Computed values

When InGaO3 (R3c) is calculated with LDA (remark: doubtful: it includes the strain energy of another functional's geometry), the energy relative to the composition-weighted average of In$_2$O$_3$ and Ga$_2$O$_3$ in their R$\bar{3}$c forms is 16.42 meV atom⁻¹.